crystal  case  theory  remark  result
aqueous Ge-O scission with H2SO4 as the etching species (Ge(OH)3-OSiH3 cluster for SiGe oxide)  3 further explicit waters, etchant at 1 mol/L, its parts already together, associative path  r²SCAN-D4/SMD//B3LYP-D4  this method missed its lab check  Gibbs free energy change for forming the third intermediate (adduct) from the isolated reactants at 25 °C 25.9 kJ mol⁻¹; Gibbs free energy of the fourth transition state (Ge-O bond cleavage) relative to the separated reactants at 25 °C 38.5 kJ mol⁻¹; ΔG of the product complex vs. separated reactants (25 °C) 32.9 kJ mol⁻¹
aqueous cleavage of the Hf-O bond of Hf(OH)3-OAl(OH)2(H2O) (a cluster model of doped or mixed HfO2) by H2O2 (keeping its O-O bond)  3 further explicit waters, etchant at 1 mol/L, a path on which the metal first binds the new group  LC-ωPBE-D3(BJ)/SMD//B3LYP-D4  this method missed its lab check; includes the metal's uptake of water; the metal may hold too few waters; forms with a further bridge, which can be much lower, were left out  G_rel of intermediate 3 (bond intact, new non-H2O ligand on metal, zero at separated reactants, 25 °C) -82.1 kJ mol⁻¹; Gibbs free energy of the fourth transition state (Hf-O bond cleavage) relative to the separated reactants at 25 °C -34.5 kJ mol⁻¹; ΔG of the product complex vs. separated reactants (25 °C) -52.7 kJ mol⁻¹
the aqueous cleavage of the Si-O bond of SiF3-OB(OH)3⁻ (a cluster model of borosilicate glass) by water (helped by H3PO4)  3 further explicit waters, etchant at 1 mol/L, associative path  ωB97M-V/C-PCM//B3LYP-D4  this method missed its lab check  Gibbs free energy change for forming the third intermediate (adduct) from the isolated reactants at 25 °C -5.8 kJ mol⁻¹; Gibbs energy of the Si–O bond-forming transition state TS4 referenced to infinitely separated reactants at 25 °C 15.3 kJ mol⁻¹; Gibbs free energy of the fourth intermediate (adduct) relative to the separated reactants at 25 °C -8.8 kJ mol⁻¹; Gibbs free energy of the fifth transition state (Si–O bond cleavage) relative to the separated reactants at 25 °C 23.2 kJ mol⁻¹; ΔG of the product complex vs. separated reactants (25 °C) -12.0 kJ mol⁻¹
the aqueous cleavage of the Si-N bond of Si(NH2)2F-NHSiH3 (a cluster model of silicon nitride) by HCl  3 further explicit waters, etchant at 1 mol/L, its parts already together, associative path  LC-ωPBE-D3(BJ)/SMD//B3LYP-D4  this method missed its lab check  Gibbs free energy change for forming the third intermediate (adduct) from the isolated reactants at 25 °C -65.3 kJ mol⁻¹; Gibbs energy of the Si–Cl bond-forming transition state TS4 referenced to infinitely separated reactants at 25 °C 6.5 kJ mol⁻¹; Gibbs free energy of the fourth intermediate (adduct) relative to the separated reactants at 25 °C -18.4 kJ mol⁻¹; Gibbs free energy of the fifth transition state (Si–N bond cleavage) relative to the separated reactants at 25 °C 11.4 kJ mol⁻¹; ΔG of the product complex vs. separated reactants (25 °C) -37.2 kJ mol⁻¹
Si–N bond cleavage by HF together with H3O⁺ in the silicon nitride cluster model Si(NH2)3-NHSiH3 in aqueous solution  3 further explicit waters, etchant at 1 mol/L, its parts already together, associative path  ωB97M-V/SMD//B3LYP-D4  this method missed its lab check  Gibbs free energy change for forming the third intermediate (adduct) from the isolated reactants at 25 °C -161.7 kJ mol⁻¹; Gibbs free energy of the fourth intermediate (adduct) relative to the separated reactants at 25 °C -111.4 kJ mol⁻¹; Gibbs energy change from the isolated reactants to the fifth transition state (H transfer) at 25 °C -107.1 kJ mol⁻¹; relative Gibbs energy of intermediate 5 (adduct, 25 °C, separated reactants = 0) -121.4 kJ mol⁻¹; ΔG‡ of the Si-N bond-breaking transition state TS6 with respect to the separated reactants at 25 °C -105.8 kJ mol⁻¹; ΔG of the product complex vs. separated reactants (25 °C) -197.0 kJ mol⁻¹
the aqueous oxidation of the Ge-Si bond of Ge(OH)3-SiH3 (a cluster model of SiGe) by H2O2  3 further explicit waters, etchant at 1 mol/L, multistep oxidation  ωB97M-V/C-PCM//B3LYP-D4  this method missed its lab check  Gibbs energy of the third intermediate relative to the separated reactants (with the bond broken and nothing in its place, 25 °C) 10.6 kJ/mol; Gibbs energy of the fourth intermediate relative to the separated reactants (with the bond broken and nothing in its place, 25 °C) -35.2 kJ/mol; Gibbs energy of the fifth transition state relative to the separated reactants (Ge-O forms, O-O breaks and H transfer, 25 °C) 68.5 kJ/mol; ΔG of the product complex vs. separated reactants (25 °C) -431.9 kJ mol⁻¹
Si-Si cleavage reaction between F⁻(aq) and the SiHF2-SiH3 cluster model of silicon  3 further explicit waters, etchant at 1 mol/L, associative path  ωB97M-V/C-PCM//B3LYP-D4  this method missed its lab check  Gibbs free energy change ΔG from the free reactants to the 3rd intermediate (bond broken, central atom bearing a new group) at 25 °C 20.7 kJ mol⁻¹; ΔG of the product complex vs. separated reactants (25 °C) -140.6 kJ mol⁻¹
Si–N bond cleavage by aqueous NH2O⁻ in the silicon nitride cluster model Si(OH)3-NH2  3 further explicit waters, etchant at 1 mol/L, associative path  LC-ωPBE-D3(BJ)/SMD//B3LYP-D4  this method missed its lab check  Gibbs free energy change for forming the third intermediate (adduct) from the isolated reactants at 25 °C -13.0 kJ mol⁻¹; Gibbs free energy of the fourth transition state (Si-N bond cleavage) relative to the separated reactants at 25 °C -5.9 kJ mol⁻¹; ΔG of the product complex vs. separated reactants (25 °C) -43.2 kJ mol⁻¹
the aqueous cleavage of the Si-N bond of SiF3-NHSiH3 (a cluster model of silicon nitride) by HF  3 further explicit waters, etchant at 1 mol/L, associative path  ωB97M-V/C-PCM//B3LYP-D4  this method missed its lab check  Gibbs free energy change for forming the third intermediate (adduct) from the isolated reactants at 25 °C -43.5 kJ mol⁻¹; Gibbs energy ΔG of the fourth TS (silicon–nitrogen bond cleavage and hydrogen transfer) relative to the separate reactants at 25 °C 11.2 kJ mol⁻¹; ΔG of the product complex vs. separated reactants (25 °C) -62.0 kJ mol⁻¹
the aqueous cleavage of the Si-N bond of Si(SiH3)(NH2)2-NHSiH3 (a cluster model of silicon-rich nitride) by water (helped by H3PO4)  3 further explicit waters, etchant at 1 mol/L, associative path  LC-ωPBE-D3(BJ)/SMD//B3LYP-D4  this method missed its lab check  Gibbs free energy change for forming the third intermediate (adduct) from the isolated reactants at 25 °C -29.4 kJ mol⁻¹; Gibbs free energy of the fourth intermediate (adduct) relative to the separated reactants at 25 °C -35.5 kJ mol⁻¹; Gibbs free energy of the fifth transition state (Si–N bond cleavage) relative to the separated reactants at 25 °C -32.4 kJ mol⁻¹; ΔG of the product complex vs. separated reactants (25 °C) -84.9 kJ mol⁻¹
tin-oxo resist model compound Sn(CH3)(OH)2-OSn(OH)2CH3 undergoing Sn–O cleavage by HF in aqueous medium  3 further explicit waters, etchant at 1 mol/L, a path on which the metal first binds the new group  LC-ωPBE-D3(BJ)/SMD//B3LYP-D4  this method missed its lab check; includes the metal's uptake of water; the metal may hold too few waters; forms with a further bridge, which can be much lower, were left out  G_rel of intermediate 3 (bond intact, new non-H2O ligand on metal, zero at separated reactants, 25 °C) -21.4 kJ mol⁻¹; ΔG of the product complex vs. separated reactants (25 °C) -20.7 kJ mol⁻¹
Si–O bond cleavage in SiF3-OSiH3 (a cluster model of SiO2) by HCl in aqueous solution  3 further explicit waters, etchant at 1 mol/L, its parts already together, associative path  PBE0-D3(BJ)/SMD//B3LYP-D4  this method missed its lab check  Gibbs free energy change for forming the third intermediate (adduct) from the isolated reactants at 25 °C 58.8 kJ mol⁻¹; Gibbs energy ΔG of the fourth TS (silicon–oxygen bond cleavage and hydrogen transfer) relative to the separate reactants at 25 °C 83.8 kJ mol⁻¹; ΔG of the product complex vs. separated reactants (25 °C) 53.9 kJ mol⁻¹
splitting of MoO2(OH)-OMoO2OH (model cluster for MoO3) at its Mo–O bond by aqueous HF with two etchant molecules taking part  3 further explicit waters, etchant at 1 mol/L, its parts already together, a path on which the metal first binds the new group  ωB97M-V/SMD//B3LYP-D4  this method missed its lab check; includes the metal's uptake of water; the metal may hold too few waters; forms with a further bridge, which can be much lower, were left out  G_rel of intermediate 3 (bond intact, new non-H2O ligand on metal, zero at separated reactants, 25 °C) -21.9 kJ mol⁻¹; ΔG of the product complex vs. separated reactants (25 °C) 7.0 kJ mol⁻¹
Si–O bond cleavage in SiF3-OSi(NH2)3 (silicon oxynitride cluster model) by H2O in aqueous solution  3 further explicit waters, in pure water, associative path  LC-ωPBE-D3(BJ)/SMD//B3LYP-D4  this method missed its lab check  Gibbs free energy change for forming the third intermediate (adduct) from the isolated reactants at 25 °C 18.9 kJ mol⁻¹; Gibbs free energy of the fourth transition state (Si-O bond cleavage) relative to the separated reactants at 25 °C 25.7 kJ mol⁻¹; ΔG of the product complex vs. separated reactants (25 °C) -30.8 kJ mol⁻¹
the aqueous cleavage of the Ge-Sn bond of Ge(OH)3-SnH3 (a cluster model of GeSn) by HF2⁻  3 further explicit waters, etchant at 1 mol/L, associative path  LC-ωPBE-D3(BJ)/SMD//B3LYP-D4  this method missed its lab check  Gibbs free energy change ΔG from the free reactants to the 3rd intermediate (bond broken, central atom bearing a new group) at 25 °C 109.2 kJ mol⁻¹; ΔG_TS4 relative to the sum of the isolated reactants (transfer of 2 H, T = 25 °C) 110.1 kJ mol⁻¹; ΔG of the product complex vs. separated reactants (25 °C) 6.0 kJ mol⁻¹
the aqueous cleavage of the Si-O bond of SiF3-OB(OH)3⁻ (a cluster model of borosilicate glass) by HF2⁻  3 further explicit waters, etchant at 1 mol/L, associative path  ωB97M-V/C-PCM//B3LYP-D4  this method missed its lab check; continuum solvation is poor at so high a charge  Gibbs free energy change for forming the third intermediate (adduct) from the isolated reactants at 25 °C -10.2 kJ mol⁻¹; Gibbs free energy of the fourth transition state (Si-O bond cleavage) relative to the separated reactants at 25 °C 13.6 kJ mol⁻¹; ΔG of the product complex vs. separated reactants (25 °C) -30.1 kJ mol⁻¹